First-principles data

crystal & space group & case & theory & result \\
\hline
Ti3Sn & Cmcm & -4.5% biaxial strain in the (001) plane, other dimensions held & DFT-r2SCAN & mean distance to the nearest neighbour 2.693 Å; shortest distance from Ti to its first shell of neighbours 2.645 Å; longest distance from Ti to its first shell of neighbours 2.918 Å \\
monoclinic cadmium niobate (Cd2Nb2O7) & C2/m & on the lattice of Ca2Nb2O7 & DFT-HSE06 & mean distance to the nearest neighbour 1.932 Å; mean distance from the Cd site to its 6 nearest neighbours 2.352 Å \\
Ba2Y2O4IBr & P4mm & on the lattice of Sr2Y2O4IBr & DFT-HSE06 & mean distance to the nearest neighbour 2.536 Å; mean distance from the Ba site to its 4 nearest neighbours 2.507 Å \\
rhombohedral Cs3K2AuBi2 & R-3m & +1.8% shear strain between [0001] and [11-20] & DFT-r2SCAN & mean distance to the nearest neighbour 3.383 Å; shortest distance from Cs to its first shell of neighbours 3.733 Å; longest distance from Cs to its first shell of neighbours 4.581 Å \\
monoclinic Au5Al2 & C2/c & on the lattice of Cd5Al2 & DFT-r2SCAN & mean distance to the nearest neighbour 2.631 Å; mean distance from the Au site to its 12 nearest neighbours 3.148 Å \\
orthorhombic MnAlB & Cmmm & on the lattice of MnGaB & DFT-r2SCAN & mean distance to the nearest neighbour 2.040 Å; mean distance from the Al site to its 10 nearest neighbours 2.655 Å \\
Ti2Cu2WRu3 & P4mm & on the lattice of Ta2Ti2WRu3 & DFT-r2SCAN & mean distance to the nearest neighbour 2.632 Å; mean distance from the Cu site to its first shell of neighbours 2.803 Å \\
NpCuPO & P4/nmm & +2.4% uniaxial strain along [001], other dimensions held & DFT-PBEsol & mean distance to the nearest neighbour 2.317 Å; shortest distance from O to its first shell of neighbours 2.278 Å; longest distance from O to its first shell of neighbours 2.278 Å \\
Co4P4Se3S & R3 & +3% biaxial strain in the (11-20) plane, other dimensions held & DFT-HSE06 & mean distance to the nearest neighbour 2.267 Å; shortest distance from Se to its first shell of neighbours 2.277 Å; longest distance from Se to its first shell of neighbours 2.423 Å \\
MgRuCo2C & P4/mmm & +3% biaxial strain in the (001) plane, other dimensions held & DFT-PBEsol & mean distance to the nearest neighbour 2.114 Å; shortest distance from Ru to its first shell of neighbours 1.987 Å; longest distance from Ru to its first shell of neighbours 1.987 Å \\
tetragonal TaNb9 & P4/mmm & +2% biaxial strain in the (001) plane, other dimensions held & DFT-r2SCAN & mean distance to the nearest neighbour 2.894 Å; shortest distance from Nb to its first shell of neighbours 2.889 Å; longest distance from Nb to its first shell of neighbours 2.901 Å \\
tetragonal MnPt7 & I4/mmm & on the lattice of TiPt7 & DFT-r2SCAN & mean distance to the nearest neighbour 2.754 Å; mean distance from the Mn site to its 12 nearest neighbours 2.759 Å \\
Y6C2N & C2/m & +3% biaxial strain in the (010) plane, other dimensions held & DFT-r2SCAN & mean distance to the nearest neighbour 2.483 Å; shortest distance from Y to its first shell of neighbours 2.474 Å; longest distance from Y to its first shell of neighbours 2.589 Å \\
monoclinic Sb2AsTe & C2/m & +1.5% shear strain between [010] and [100] & DFT-r2SCAN & mean distance to the nearest neighbour 2.971 Å; shortest distance from As to its first shell of neighbours 2.909 Å; longest distance from As to its first shell of neighbours 3.048 Å \\
monoclinic CdHgZn2Te4 & Cm & +1% biaxial strain in the (001) plane, other dimensions held & DFT-r2SCAN & mean distance to the nearest neighbour 2.713 Å; shortest distance from Cd to its first shell of neighbours 2.814 Å; longest distance from Cd to its first shell of neighbours 2.848 Å \\
monoclinic lanthanum scandium oxide (LaScO3) & P2/c & on the lattice of LaLuO3 & DFT-PBEsol & mean distance to the nearest neighbour 2.171 Å; mean distance from the Sc site to its 6 nearest neighbours 2.201 Å \\
hexagonal niobium disulphide (NbS2) & P-6m2 & on the lattice of NbSe2 & r2SCAN+D3(BJ) & mean distance to the nearest neighbour 2.509 Å; mean distance from the S site to its 3 nearest neighbours 2.509 Å \\
hexagonal Nb4Ga3 & P6/mmm & +1% uniaxial strain along [1-100], other dimensions held & DFT-r2SCAN & mean distance to the nearest neighbour 2.618 Å; shortest distance from Ga to its first shell of neighbours 2.569 Å; longest distance from Ga to its first shell of neighbours 2.923 Å \\
Sn4Ge4SeSTe6 & P-1 & +2.4% biaxial strain in the (001) plane, other dimensions held & DFT-r2SCAN & mean distance to the nearest neighbour 2.899 Å; shortest distance from S to its first shell of neighbours 2.874 Å; longest distance from S to its first shell of neighbours 3.204 Å \\
monoclinic Y5Ge2O12 & C2/m & -3.6% uniaxial strain along [100], other dimensions held & DFT-r2SCAN & mean distance to the nearest neighbour 2.045 Å; shortest distance from Y to its first shell of neighbours 2.218 Å; longest distance from Y to its first shell of neighbours 2.363 Å \\
orthorhombic lead monoxide (PbO) & Cmc2_1 & on the lattice of SnO & rVV10 & mean distance to the nearest neighbour 2.302 Å; mean distance from the Pb site to its 4 nearest neighbours 2.379 Å \\
rhombohedral BiCsSe2 & R-3m & on the lattice of SmCsSe2 & DFT-PBEsol & mean distance to the nearest neighbour 3.102 Å; mean distance from the Bi site to its 6 nearest neighbours 2.962 Å \\
hexagonal TiNb2AlC2 & P6_3/mmc & +3.38% shear strain between [1-100] and [0001] & DFT-r2SCAN & mean distance to the nearest neighbour 2.258 Å; shortest distance from Nb to its first shell of neighbours 2.135 Å; longest distance from Nb to its first shell of neighbours 2.180 Å \\
trigonal MgCu7S5Se3 & P3m1 & +1.5% biaxial strain in the (0001) plane, other dimensions held & DFT-r2SCAN & mean distance to the nearest neighbour 2.293 Å; shortest distance from Se to its first shell of neighbours 2.371 Å; longest distance from Se to its first shell of neighbours 2.497 Å \\